DFT (r2SCAN) predicts that rhombohedral Ca-Ag-Zn compound Ca2Ag5Zn12 in R-3m has an electrons per atom (filled shells, Ag 4d) of 9.9, a band centre from the Fermi level (filled shells, Ag 4d) of -5.33 eV, an electrons per atom (filled shells, Zn 3d) of 10 and a band centre from the Fermi level (filled shells, Zn 3d) of -7.59 eV.
DFT (r2SCAN) gives orthorhombic SmV2O6(IO3) in Pbcm an electrons per atom (filled shells, O 2p) of 4.8 and a band centre from the valence band top (filled shells, O 2p) of -2.22 eV.